Calculated properties

gaseous SiFClI (name: chlorofluoroiodosilyl radical) was studied in ωB97X-D3(BJ), where its R_Si–F equals 1.596 angstrom, its R_Si–Cl equals 2.041 angstrom, its R_Si–I equals 2.414 angstrom, its angle between the Si–Cl and Si–F bonds equals 107 °, its angle between the Si–Cl and Si–I bonds equals 111 ° and its angle between the Si–F and Si–I bonds equals 109 °.
Within ωB97X-D3(BJ), the transition structure for formation of IrClF5 and SiCl3F via gas-phase ligand exchange of IrF6 with SiCl4 (quartet path, step 1 of 2) is found to have a Si–F distance (bond formed in the reaction) of 2.19 angstrom and a silicon-fluorine bond order from Mayer analysis for the bond that the reaction forms of 0.27.
Within ωB97X-D3(BJ), the product complex (PC) of MoOF4(g) + SiH(NH2)3(g) → MoH(O)F3(g) + SiF(NH2)3(g) (singlet; second reactant: a molecular model of a hydride on nitride; surface modeled: silicon nitride) is found to have a Si–F distance (bond formed in the reaction) of 1.60 angstrom and a silicon-fluorine bond order from Mayer analysis for the bond that the reaction forms of 1.13.
the intermediate in the aqueous cleavage of the Si-F bond of Si(OSiH3)3-F (a cluster model of fluorinated SiO2) by acid hydrolysis with H3O⁺ (3 further explicit waters, etchant at 1 mol/L, associative path; at this point: adduct) was studied in B3LYP-D4/C-PCM, where its d(Si–F) for the bond to the leaving group equals 1.682 angstrom.
Within ωB97X-D3(BJ), gaseous SiF3I (name: trifluoroiodosilane) is found to have a center-to-ligand Si-F separation of 1.575 angstrom, a R_Si–I of 2.369 angstrom, an angle between two Si–F bonds of 108 ° and an angle between the Si–F and Si–I bonds of 111 °.